Simulation summary

| compound | case | theory | remark | Si-O distance of the bond formed in the reaction, in the product geometry [Å] |
|---|---|---|---|---|
| amorphous HfO2 with 6.7 OH per 100 Å² of surface | reaction O-H* + Si3H8 → O-SiH(SiH3)2* + H2, 1.19 nm² cell | r²SCAN+rVV10 | one patch of a glass that a learned potential made | 1.63 |